{"formula": "CdSn3Te4", "sg": "#123", "expt.": "CdSn3Te4 (rock salt, Fm-3m): optical gap 0.8 eV (film, direct, optical transmittance)", "xc": "HISS", "calculated band gap [eV]": 0.00}
{"formula": "TiAg2Al", "case": "film, in (110) orientation,, ~8 Å thick, outermost Ti replaced by W", "xc": "HSE06 hybrid DFT", "calculated band gap [eV]": 0.00}
{"formula": "(0001)-oriented Ir2Pt surface", "sg": "#164", "case": "film thickness 13.4 Å", "xc": "HISS", "calculated band gap [eV]": 0.00}
{"formula": "Li2TiO3", "sg": "C2/c", "case": "(010) surface, 12.8 Å film", "xc": "r2SCAN meta-GGA", "calculated band gap [eV]": 2.29}
{"formula": "(100)-oriented Ca2Au2Zn surface", "sg": "#127", "case": "film thickness 11.0 Å", "xc": "sX-LDA", "calculated band gap [eV]": 0.00}
{"formula": "MgScPt", "case": "(001) film, about 8 Å thick (on the ordered crystal's own axes), with Hf for the outermost Sc", "xc": "HSE06 hybrid DFT", "calculated band gap [eV]": 0.00}
{"formula": "MgCdHgS3", "case": "film, in (010) orientation,, film thickness ca. 8 Å, Miller indices {100} in the underlying tetragonal lattice, Te substitution at the outermost S positions", "xc": "HSE06 hybrid DFT", "calculated band gap [eV]": 1.58}
{"formula": "Sn2BO3Cl", "sg": "#150", "xc": "HSE06 hybrid DFT", "calculated band gap [eV]": 3.75}
{"formula": "MoRu3Ni2", "sg": "Amm2", "xc": "HSE06 hybrid DFT", "calculated band gap [eV]": 0.00}
{"formula": "(110)-oriented BaSr3S4 surface", "sg": "#123", "case": "film thickness 15.2 Å", "xc": "HISS", "calculated band gap [eV]": 3.68}
{"formula": "Li2RuBr6", "sg": "#162", "case": "atomically thin sheet, 1L", "xc": "HSE06+D3(BJ)", "remark": "doubtful: the cells may be in different spin or electronic states, so their differences needn't come from the stated change", "calculated band gap [eV]": 1.47}
{"formula": "Mg3Y3Hg3Tl2In", "sg": "#44", "xc": "HSE06 hybrid DFT", "calculated band gap [eV]": 0.00}
{"formula": "Ti2Co2Pd", "sg": "P4/mbm", "case": "(101) surface, 9.3 Å film", "xc": "rev-vdW-DF2", "calculated band gap [eV]": 0.00}
{"formula": "Sr2Au3Ag", "sg": "#69", "xc": "DFT (PBEsol)", "calculated band gap [eV]": 0.00}
{"formula": "Ba2AuP", "case": "film, in (110) orientation,, thickness ≈ 8 Å, indices referred to the ordered cell, Bi substituted for the outermost P", "xc": "DFT-LDA", "calculated band gap [eV]": 0.00}
{"formula": "Sc3Zr", "sg": "P63/mmc", "case": "(0001) surface, 5.1 Å film", "xc": "r2SCAN+D3(BJ)-ATM", "calculated band gap [eV]": 0.00}